CdZn7O8 (space group P3m1)
functional: HSE06@PBE
calculated Eg (direct): 1.692 eV

Lu5BiSe4 (space group Immm)
functional: PBEsol
enthalpy of formation: -1.42 eV per atom

Cu2Cr3TaS8 (space group R-3m)
functional: PBEsol+DMFT
remark: not the ground state
maximum PM-phase persistent d-shell moment: 3.090 μB
maximum short-time (τ = 0) d-shell moment: 3.324 μB

CuNi5Zn2 (space group I4/mmm), on the lattice of CuNi5Al2
functional: HSEsol
magnetization M: 0.27 Bohr magnetons per atom

Co3Ag4Cu5 (space group P3m1)
functional: TM
magnetization M: 0.43 Bohr magnetons per atom

Cs2Rb2KCuSb2 (space group R-3m)
functional: r2SCAN
volume: 41.2 A^3/atom

Cu8Ge (space group I4/mmm)
functional: SCAN+rVV10
electronic DOS in a window of about ±0.2 eV centered on the Fermi energy: 0.275 states/eV per atom

RuCuAl3 (space group I4mm)
functional: WC
electronic DOS in a window of about ±0.2 eV centered on the Fermi energy: 0.279 states/eV per atom